DFT results

Within PBEsol, Ga2Al3Sb3As2 [Imm2] is found to have a volume of 26 Å³ per atom.

Within PET-OMAD-S (machine-learned potential), B3 MgSe is found to have a volume of 26 Å³ per atom.

Within r2SCAN, Mo3WS12 [P1] is found to have a volume of 25 Å³ per atom.

Within PBEsol, HgCd2S2Te [Imm2, #44] is found to have a volume of 28 Å³ per atom.